DFT results

| Crystal | Symmetry | System | Functional | Remark | Result | experiment |
|---|---|---|---|---|---|---|
| Ni3Ti-type Pd3Ti | - | Hf_Ti (site 1 of 2), 1/12 substitution | rMS-RPBEl | - | density of states within about 0.4 eV of the Fermi energy 0.377 states/eV per atom | - |
| S2Sn | I-42d | (110) face, film 8.1 angstroms in thickness | DFT-r2SCAN | - | ionisation energy 6.8 eV | S2Sn (P-3m1): ionisation energy 6.44 eV (single crystal, 300 K, slight surface contamination, possible band bending, XPS) |
| CaGeSr | P-62m | (10-10) face, film 6.9 angstroms in thickness | DFT-HSE06 | doubtful | electron work function 2.6 eV | - |
| AlAu2 | Fm-3m | (110) face, film 17.0 angstroms in thickness | r²SCAN+SOC | doubtful: it includes the strain energy of another functional's geometry | surface formation energy 1.0 J/m2 | - |
| Hf2IrPd | C2/m | - | DFT-r2SCAN | - | V/N 18 Å³/atom | - |
| As3Ba | C2/m | - | rVV10 | doubtful: it includes the strain energy of another functional's geometry | E_form -0.6 eV per atom | - |
| Ni8Ga2Sb | C2/m | - | DFT-HSE06 | doubtful: it includes the strain energy of another functional's geometry | E_form -0.2 eV per atom | - |
| Ge3Si2C3 | Fmm2 | neutral Ge-on-Si antisite, 64-atom cell | LAK | - | calculated largest eigenvalue gap in the neighborhood of the Fermi level 0.783 eV; calculated HOMO-LUMO energy gap ΔE_HL 0.783 eV | - |
| O6Ta2Zn | C2 | - | DFT-PBEsol | - | Ta–neighbour distance averaged over the 2 closest atoms 1.851 Å | - |
| CaHSbZn | R-3m | (11-20) face, film 6.5 angstroms in thickness | MACE-MPA-0 (machine-learned potential) | - | surface formation energy 0.5 J/m2 | - |
| AuCuGe2La | I-4m2 | - | DFT-PBEsol | - | density of states within about 0.4 eV of the Fermi energy 0.274 states/eV per atom | - |
| Ti2TaSi6 | C222 | (001) surface, 13.1 Å film | DFT-HSE06 | doubtful: it includes the strain energy of another functional's geometry | surface formation energy 2.3 J/m2 | - |